{"formula": "(2×2)-O/Ru(0001) (0.25 ML, hcp hollow)", "case": "surface Ru atom (bonded to 9 Ru, and to O of the adsorbate; 1.2 Å below the adsorbate-free surface's top heavy atom) beside the adsorbed product of the step MoO2Cl2 → MoO2Cl* + Cl*, θ = 0.99 nm⁻²", "xc": "r2SCAN on r2SCAN+rVV10 geometries", "remark": "the product may have lower forms", "ground-state QTAIM charge of Ru [e]": 0.15, "Bader charge on Ru in the core-hole state, including the charge of the hole [e]": -0.15}